{"formula": "hexagonal copper aluminum disulfide", "sg": "P6_3/mmc", "xc": "PBEsol+D3(BJ)", "formation energy per atom [eV/atom]": -0.77}
{"formula": "tetragonal Hf2Zr3Cu", "sg": "P4/mmm", "xc": "PET-OMat-S (machine-learned potential)", "formation energy per atom [eV/atom]": -0.05}
{"formula": "trigonal Fe5In", "sg": "P-3m1", "xc": "DFT (PBEsol)", "net spin moment [Bohr magnetons per atom]": 1.90}
{"formula": "hexagonal Ti4AuC2S", "sg": "P-6m2", "case": "keeping the V4AuC2S lattice", "xc": "DFT (LDA)", "computed band gap [eV]": 0.00}